First-principles data

the dissociation of adsorbed HCOOH to adsorbed HCO and OH on the Ir(211) surface with CH$_{2}$CHCH$_{2}$ preadsorbed at a coverage of 1.8 nm⁻² (slab area 1.09 × 10⁻¹⁴ cm² per cell) was studied in harmonic transition-state theory on rev-vdW-DF2 (remark: this method missed its lab check on clean surfaces' barriers; any barrier to entering the layer is left out), where its log₁₀ of the reaction probability per gas-surface collision at 300 °C, without blocking by the layer equals -0.2. Within HSE06 on r2SCAN geometries, an O atom (bonded to 2 In and 2 Zn; 3.44 Å from the defect) at interstitial H (charge -1; as a hydroxyl; nearest metals In at 2.5 Å, In at 2.6 Å, In at 2.8 Å, In at 2.9 Å and In at 3.3 Å) in amorphous ternary oxide containing indium and zinc in a mole ratio of 1 to 2 (remark: such values missed their lab check; a learned potential made the glass; metals trap two of the electrons, and in HSE06 such forms are almost never as stable as charge +1; includes a lasting rearrangement of the glass) is found to have a ¹⁷O NMR quadrupolar coupling parameter C_Q of 2.98 MHz.